Simulation summary

melt-quenched amorphous BAlSiOxNy (B:Al:Si = 53:31:16, O:N = 84:16) by r2SCAN with HSE06's shift (remark: a learned potential made the glass) => theoretical optical band gap Eg from the Tauc plot 5.87 eV, refractive index at 633 nm 1.624
melt-quenched amorphous Si₀.₄₅Al₀.₃₇La₀.₁₈O₁.₇₂₅ by r2SCAN with HSE06's shift (remark: a learned potential made the glass) => theoretical optical band gap Eg from the Tauc plot 6.36 eV, refractive index at 633 nm 1.661